Computed values

crystal, case, functional, highest Hirshfeld spin population on one Cl atom, Hirshfeld spin population on the diisopropylamido ligand
gaseous TaCl4(NiPr2)⁻, "doublet, anion of: tetrachloro(diisopropylamido)tantalum", ωB97X-D3(BJ), 0.06, 0.01